Simulation summary

cubic CsMnF₃; spin-polarised G0W0 from HSE06 (with PBE+U's spin-orbit coupling added); CBM spin splitting (G0W0+SOC, HSE06 starting point) 0.00 eV; HSE06+G0W0 band gap with spin-orbit coupling 8.30 eV; E(lowest empty d) − E_CBM (G₀W₀/HSE06 + SOC) 1.99 eV
cubic perovskite RbCoF₃; spin-polarised G0W0 from HSE06 (with PBE+U's spin-orbit coupling added); CBM spin splitting (G0W0+SOC, HSE06 starting point) 0.00 eV; HSE06+G0W0 band gap with spin-orbit coupling 7.83 eV; E(lowest empty d) − E_CBM (G₀W₀/HSE06 + SOC) 0.17 eV
cubic perovskite RbNiF₃; spin-polarised G0W0 from HSE06 (with PBE+U's spin-orbit coupling added); CBM spin splitting (G0W0+SOC, HSE06 starting point) 0.00 eV; HSE06+G0W0 band gap with spin-orbit coupling 8.85 eV; E(lowest empty d) − E_CBM (G₀W₀/HSE06 + SOC) 0.00 eV
RbLiMnO₂ [Amm2, #38]; spin-polarised G0W0 from HSE06 (with PBEsol+U's spin-orbit coupling added); CBM spin splitting (G0W0+SOC, HSE06 starting point) 0.00 eV; HSE06+G0W0 band gap with spin-orbit coupling 2.78 eV; E(lowest empty d) − E_CBM (G₀W₀/HSE06 + SOC) 2.01 eV
ε-FeO(OH); spin-polarised G0W0 from HSE06 (with PBE+U's spin-orbit coupling added); CBM spin splitting (G0W0+SOC, HSE06 starting point) 0.00 eV; HSE06+G0W0 band gap with spin-orbit coupling 4.05 eV; E(lowest empty d) − E_CBM (G₀W₀/HSE06 + SOC) 0.00 eV
SrCrF₄ [I4/mcm, #140]; spin-polarised G0W0 from HSE06 (with PBE+U's spin-orbit coupling added); CBM spin splitting (G0W0+SOC, HSE06 starting point) 0.75 eV; HSE06+G0W0 band gap with spin-orbit coupling 6.71 eV; E(lowest empty d) − E_CBM (G₀W₀/HSE06 + SOC) 1.29 eV
rutile FeF₂ [P4₂/mnm, #136]; spin-polarised G0W0 from HSE06 (with PBE+U's spin-orbit coupling added); CBM spin splitting (G0W0+SOC, HSE06 starting point) 0.00 eV; HSE06+G0W0 band gap with spin-orbit coupling 5.45 eV; E(lowest empty d) − E_CBM (G₀W₀/HSE06 + SOC) 1.73 eV
α-Mn₃O₄; spin-polarised G0W0 from HSE06 (with PBE+U's spin-orbit coupling added); CBM spin splitting (G0W0+SOC, HSE06 starting point) 0.00 eV; HSE06+G0W0 band gap with spin-orbit coupling 3.36 eV; E(lowest empty d) − E_CBM (G₀W₀/HSE06 + SOC) 0.00 eV